HfTa2MoC4 (space group R3m), -3% uniaxial strain along [1-100] | WC | near-Fermi-level density of states (DOS, window half-width ≈ 0.2 eV): 0.312 states/eV per atom
K2Ag2SeTe (space group P4mm) | PBEsol | formation enthalpy: -0.61 eV/atom
MgGeN₂ (space group No. 156) | PET-OMAD-S (machine-learned potential) (remark: without LO-TO splitting) | top zone-centre optical mode: 815 cm-1
SnSi₇ (space group No. 121) | PBE | cell parameter a: 5.610 angstrom | c: 11.20 angstrom | volumetric mass density: 2.971 g/cm3 | ⟨d_NN⟩: 2.396 angstrom
BaCaRu2O6 (space group P4/mmm) | PBEsol | volumetric mass density: 6.513 g/cm3 | ⟨d_NN⟩: 2.111 angstrom | cell parameter a: 3.932 angstrom | c: 7.842 angstrom | average of the 6 shortest interatomic distances from the Ru site: 1.966 angstrom
CeZrNi₄ (space group No. 216), +2% uniaxial deformation along [111] | LAK | near-Fermi-level density of states (DOS, window half-width ≈ 0.2 eV): 1.312 states/eV per atom
PbBi2Te4, sheet | r2SCAN | ionization potential: 5.64 eV
InBN₂ (space group No. 156) | HSE06@PBE | calculated E_g: 1.91 eV
Mo4SSeTe6 (space group Pm) | r2SCAN+D3(BJ) | shortest Mo nearest-neighbour distance: 2.432 angstrom | d_max from Mo to its first coordination shell: 2.721 angstrom
RhPd₂Ni (space group No. 25) | PET-OMat-S (machine-learned potential) | formation enthalpy: 0.06 eV/atom
γ-GaSe (space group No. 160), biaxially strained by -1.2% in the (0001) plane | LDA | directionally averaged hole effective mass (harmonic mean): 0.223 m_e | elastic strain energy: 2.932 meV atom⁻¹ | mean in-plane normal stress in the tension-positive convention: -1.541 GPa; vs lab value: GaSe (phase not stated): hole mass 0.5 m_e (density-of-states, approximate value, p-type, Hall constant)
SnGe3Se4 (space group Pm) | SevenNet-l3i5 (machine-learned potential) (remark: without LO-TO splitting) | top zone-centre optical mode: 164 cm-1
P₂OTe₂ (space group No. 129) | HSEsol | calculated E_g: 0.00 eV
SnMoTe₄ (space group No. 156) | r2SCAN+rVV10 | near-Fermi-level density of states (DOS, window half-width ≈ 0.2 eV): 0.558 states/eV per atom
InGaAl₂O₆ (space group No. 8), biaxially strained by -0.5% in the (001) plane | LDA | cell parameter a: 11.30 angstrom | b-axis lattice constant: 2.969 angstrom | c: 6.204 angstrom | volumetric mass density: 5.526 g/cm3 | ⟨d_NN⟩: 1.870 angstrom | shortest O nearest-neighbour distance: 1.739 angstrom
Hg₅Se₄Te (space group No. 119), -1% uniaxial deformation along [001] | PBEsol | mean transverse strain ε_trans: 0.422 %
MoAg (space group No. 65) | PBEsol (remark: without LO-TO splitting) | top zone-centre optical mode: 211 cm-1
HgSrN (space group P42/mmc) | PET-MAD-S 1.6 (machine-learned potential) | c44: 17.07 GPa | Poisson's ratio from the Hill-averaged bulk and shear moduli: 0.299 | polycrystalline longitudinal elastic wave velocity v_l: 3.465 km s⁻¹ | polycrystalline transverse sound velocity: 1.856 km s⁻¹ | Debye temperature (elastic): 222.0 K
MnZnSe₂ (space group No. 164) | PBE | cell volume per atom: 19.9 Å³ per atom
Cd3In2SiO8 (space group Cm), -1% biaxial strain in the (100) plane | PBE | CBM effective mass: 0.17 m_e
SiGe (space group No. 194), +2.4% uniaxial deformation along [11-20] | GFN1-xTB (tight binding) | elastic strain energy: 4.193 meV atom⁻¹ | σ (uniaxial, tension positive): 2.380 GPa
Cd3MgSe3Te (space group P3m1), +1.5% uniaxial strain along [11-20], other dimensions held | GLLB-SC | CBM effective mass: 0.13 m_e
Li₂Co₃TaO₈ (space group No. 166), +2% uniaxial deformation along [0001] | PBE | calculated E_g: 0.81 eV
Ga₃Al (space group No. 139), under 4 GPa | PBE | cell parameter a: 4.115 angstrom | c: 8.128 angstrom | volumetric mass density: 5.698 g/cm3 | ⟨d_NN⟩: 2.892 angstrom | shortest Al nearest-neighbour distance: 2.892 angstrom | d_max from Al to its first coordination shell: 2.910 angstrom
Mg₂SnSiO₆ (space group No. 146), biaxially strained by +1.5% in the (10-10) plane | PBE | c: 13.99 angstrom | volumetric mass density: 4.604 g/cm3 | ⟨d_NN⟩: 1.903 angstrom | shortest Mg nearest-neighbour distance: 2.024 angstrom | d_max from Mg to its first coordination shell: 2.323 angstrom | strain along the (10-10) plane normal: -0.862 %
ZrTiO₄ (space group No. 31), biaxially strained by -1% in the (001) plane | rigid-ion Morse (force field) | cell volume per atom: 19.2 Å³ per atom
2H-SiC | PW91+SOC | calculated smallest direct gap: 3.990 eV; vs lab value: SiC (cubic, F-43m): smallest direct gap 6.0 eV (300 K)
Rh₂O₃ (space group No. 167), biaxially strained by +3% in the (0001) plane | HSE06 | calculated E_g: 2.19 eV; vs lab value: unstrained Rh2O3 (corundum, R-3c): optical gap 1.22 eV (298 K, indirect, reflectance)
HgZnTe₂ (space group No. 160) | r2SCAN | cell volume per atom: 31.8 Å³ per atom
CdHgS₂ (space group No. 156), +2% uniaxial deformation along [11-20] | PET-OMat-S (machine-learned potential) | elastic strain energy: 1.621 meV atom⁻¹ | σ (uniaxial, tension positive): 0.960 GPa
Cd3Hg2S3Se2 (space group R3m) | PBE (remark: without LO-TO splitting) | top zone-centre optical mode: 268 cm-1
Cd2SeTe (space group P3m1), at 2 GPa | HSE06@PBE | calculated E_g: 1.06 eV